Simulation summary

crystal, symmetry, functional, result
PbInI2Br, #8, PBEsol, "frequency of the lowest Γ-point optical mode (negative values denote imaginary frequencies) 12.94 cm^-1; orientationally averaged electronic relative permittivity ε_r,∞ 7.072; zero-frequency electronic refractive index (directional average) 2.659"
GaB2NP2, P3m1, r²SCAN, enthalpy of formation -0.5 eV atom⁻¹
In2GaTe2Se, P-3m1, HSE06, enthalpy of formation -0.3 eV atom⁻¹
RuLiF6, #149, PBEsol+SOC, maximum spin magnetic moment on a single atom 2.041 Bohr magnetons; magnitude of the largest atomic orbital magnetic moment 0.040 Bohr magnetons